{"compound": "hexagonal BN", "system": "C incorporated on the B sublattice (C(B)), at the experimental lattice parameters, charge state -1", "method": "DFT-r2SCAN", "remark": "such values missed their lab check, which had only other elements", "ΔEB(B 1s) relative to the perfect crystal (initial state, mean of 6 atoms 2.5 Å from the defect centre) [eV]": -1.09, "ΔEB(B 1s) relative to the perfect crystal (initial state, mean of 2 atoms 3.3 Å from the defect centre) [eV]": -0.69}